Computed values

With r2SCAN+rVV10, we obtain for a surface Pt atom (bonded to 9 Pt, and to O of the adsorbate; 0.1 Å above the adsorbate-free surface's top heavy atom) beside the adsorbed product of the step AlMe2(OiPr) → AlMe(OiPr)* + Me* on pristine Pt(111) (surface coverage 0.94 nm⁻²) (remark: the program warned about the relaxation's electronic state; the product may have lower forms) a minimum Pt–Pt bond length of 2.77 Å, a longest Pt–Pt bond length of 2.87 Å and a Pt–O bond length to the adsorbate of 2.21 Å.